Calculated properties

When the (10-17) surface of Bi2GeTe4 (R3m) is calculated with r²SCAN+D4 (remark: may be polar), the E$_{surf}$ is 0.39 J/m2. We ran HSE06+D3 on BiAlS$_3$ (Ama2, orthorhombic) and found that its calculated bandgap is 2.60 eV. When Rh$_6$CuIn$_5$ (Cmmm, orthorhombic) is calculated with r2SCAN, the K$_0$ is 176 GPa. When the neutral $\mathrm{V_{Sn}}$ defect in ZrSnTe$_4$ (Cmc2$_1$, orthorhombic) is calculated with r2SCAN, the ΔM$_{tot}$ per vacancy is 0.00 Bohr magnetons.